First-principles data

Ga2AlB2P5 (space group R3m), R3m order with 29% unlike pairs / r2SCAN meta-GGA / formation energy -0.29 eV/atom
cubic PtSrF6 (space group Fm-3m), +4.5% biaxial strain in the (001) plane / DSH / calculated smallest direct gap 9.273 eV
hexagonal GaCu3CdMg (space group P63mc) / r2SCAN+rVV10 / DOS within ~0.4 eV of E_F 0.191 states/eV per atom
ZnTiF6 (space group Fm-3m) / vdW-DF2 / bulk modulus B 82 GPa
orthorhombic C3H5N3O8 (space group Cmc21), -1% biaxial strain in the (001) plane / r2SCAN+D3(BJ) / ΔE vs. the undeformed cell 0.237 meV atom⁻¹ / average in-plane stress (tensile positive) -0.395 GPa
TlHgSbBr6 (space group P312) / HSE06 hybrid DFT / calculated band-gap energy 2.71 eV
orthorhombic Ni2Co3CuTa2 (space group Cmmm) / r2SCAN meta-GGA / DOS within ~0.2 eV of E_F 0.324 states/eV per atom / VRH shear modulus G 118.5 GPa / Young's modulus (Voigt–Reuss–Hill average) 306.1 GPa / VRH Poisson's ratio 0.292 / speed of sound (longitudinal, polycrystalline) 5.685 km/s / polycrystalline shear wave velocity 3.082 km/s
trigonal SnZrPtSe6 (space group P312) / HSE06 hybrid DFT / calculated band-gap energy 1.24 eV
monoclinic TiSnZr2Te8 (space group C2/m), +3% biaxial strain in the (001) plane / r2SCAN+D3(BJ) / DOS within ~0.4 eV of E_F 0.398 states/eV per atom / average in-plane stress (tensile positive) 1.983 GPa
tetragonal PtCr2WC (space group P4/mmm) / SCAN / DOS within ~0.4 eV of E_F 0.563 states/eV per atom / largest atomic spin magnetic moment 2.068 μB
TiPtS3Te (space group P3m1) / rev-vdW-DF2 / volume 20.7 Å³/atom
tetragonal SnZnNa2Se4 (space group I-42m) / MS-PBEl (remark: doubtful) / electron effective mass 0.23 m_0